DFT results

r2SCAN meta-GGA gives Li2PdH3 (R-3m) a lowest plasma frequency of any direction of 0.64 eV, a highest plasma frequency of any direction of 4.84 eV, a root-mean-square Fermi velocity of 9.12 10⁵ m/s, a resistivity times mean free path of 28.5 10⁻¹⁶ Ω m², a resistivity times mean free path, along the best axis of 19.2 10⁻¹⁶ Ω m² and a spin polarisation of the current, negative for the minority spin of 0.0 %. anisotropic Eliashberg theory in PBEsol predicts that Ac2PI (R-3m) has a superconducting temperature by anisotropic Eliashberg theory of 0.0 K. r²SCAN+rVV10, from the Fermi surface gives intermetallic Ti$_{4}$Ag$_{7}$Ga$_{5}$ (P4/mmm) a mean plasma frequency of 4.61 eV. HSE06 hybrid DFT predicts that LaAcBr$_{4}$F$_{2}$ (P-6m2) has a calculated band gap of 5.04 eV. GGA-PBEsol gives Li4Zn5Si3 (P-6m2) a net moment of 0.00 μB per atom. linear response in PBEsol predicts that ThSbAs (I4/mmm) has an electron-phonon coupling λ of 0.23. isotropic Eliashberg theory in PBEsol predicts that intermetallic CuBe$_{2}$ (Fd-3m) has a superconducting temperature by isotropic Eliashberg theory of 0.0 K. HSE06 hybrid DFT predicts that vanadium dioxide fluoride (VO$_{2}$F) (Pc) has a calculated band gap of 3.19 eV. optB86b-vdW predicts that cubic caesium tin iodide has a net moment of 0.00 μB per atom. r²SCAN+D4 predicts that Lu2CCl2 (R-3m) (remark: or more) has a hole mass in the heaviest direction of 50 mₑ. r²SCAN+rVV10 gives copper monobromide (CuBr) (Fm-3m) a largest Brillouin figure n⁷p²/ρv of 1131 10⁻⁹ m² s/kg, a change of the mean refractive index with pressure of 12.06 10⁻³ per GPa, a largest stress-optic coefficient of 50.2 per TPa and a largest acousto-optic figure of merit for longitudinal sound of 43.35 10⁻¹⁵ s³/kg. r²SCAN, from the optical spectrum gives Mo$_{4}$TcSiB$_{2}$ (I4/mcm) a plasma energy of the free electrons of 4.59 eV. r2SCAN meta-GGA gives zirconium nickel phosphide (ZrNiP) (Pnma) a share of sunlight that a flat surface absorbs of 49 %, a plasmonic quality −ε1/ε2 at 633 nm of 0.00 and a reflectance at 633 nm of 50 %. r²SCAN+rVV10 predicts that intermetallic Ti$_{2}$NbIn (Fm-3m) has a density of 7.05 g/cm³, an energy above competing phases of 41 meV/atom, a cohesive energy of 4.98 eV/atom and a states at Fermi level of 0.82 per eV per atom. r²SCAN+rVV10, from the Fermi surface gives titanium molybdenum silicide (Ti$_{2}$Mo$_{3}$Si$_{3}$) (P1) a mean plasma frequency of 1.89 eV. a learned potential, harmonic, on a structure that the potential relaxed and DFT didn't predicts that intermetallic TcAl (Pm-3m) has a lowest optical phonon at Γ (negative if imaginary) by a learned potential of 332 cm⁻¹, a highest phonon at Γ without the LO shift by a learned potential of 332 cm⁻¹, a lowest phonon among the waves that double the cell (negative if imaginary) by a learned potential of -100 cm⁻¹, a most imaginary phonon (negative, or 0 if there is none) by a learned potential of -100 cm⁻¹ and a top of the phonon spectrum by a learned potential of 346 cm⁻¹.